First-principles data

Q: What does RPBE//rev-vdW-DF2 give for Mo(N(CH3)2)4(NH3) adsorbed on Mo/N-terminated β-Mo2N(001) (remark: the same calculation in rev-vdW-DF2 missed its lab check; some starts fell apart, so it may be short-lived)?
A: The formation energy referenced to solid Mo and gas-phase CH4, NH3 and H2 is 10.87 eV.

Task: estimate the LDA on r2SCAN+rVV10 geometries result for an unsupported 2-cation-layer HfO2 (111) slab cleaved from the monoclinic P21/c phase (with 4 H2O taken up on each face per 49 Å² cell) (remark: not checked against measurements).
Answer: excess energy over the bulk monoclinic (P21/c) polymorph and free H2O molecules at 0 K -411.3 meV per cation

Q: What does DFT-r2SCAN give for a Ga atom (bonded to 5 O; 3.01 Å from the defect) at interstitial H (charge +1; as a hydroxyl; nearest metals In at 2.5 Å, Ga at 2.5 Å, In at 2.6 Å, Ga at 3.0 Å and Ga at 3.0 Å) in amorphous In-Ga-Zn-O (In:Ga:Zn = 1:2:1) (remark: not checked against measurements; a learned potential made the glass; includes a lasting rearrangement of the glass; without the cell's charged background, about 0.2 eV higher per unit of positive charge; with the core hole its sign may differ)?
A: The Ga 1s binding energy shift without final-state effects, relative to the Ga average in the defect-free film is -0.32 eV and the ΔEB(Ga 1s, initial state) with respect to the same site in the defect-free cell is -0.04 eV.

Q: What does r2SCAN+rVV10 give for NH2 on S's site in free-standing monolayer 2H-MoS2 (remark: such values missed their lab check)?
A: The (+/0) thermodynamic transition level above the valence band edge is 0.64 eV, the (+/0) thermodynamic transition level below the conduction band edge is 1.13 eV, the CTL (+1/0) w.r.t. vacuum is -5.52 eV, the (0/-) thermodynamic transition level above the valence band edge is 1.92 eV, the (0/-) thermodynamic transition level below the conduction band edge is -0.15 eV and the CTL (0/-1) w.r.t. vacuum is -4.24 eV.